Calculated properties

MgCdGeSe4 (Pnma)
functional: r2SCAN
density: 4.96 g/cm³
energy above competing phases: 16 meV/atom
cohesive energy: 3.16 eV/atom

ScIr2Al (Fm-3m), wavelength: 633, thickness: 10
functional: PBEsol, for the best-conducting or the mean polarisation
remark: above a zero of ε1 at 0.16 eV that is too damped to count
energy of the lowest plasmon for the best-conducting or the mean polarisation: 17.08 eV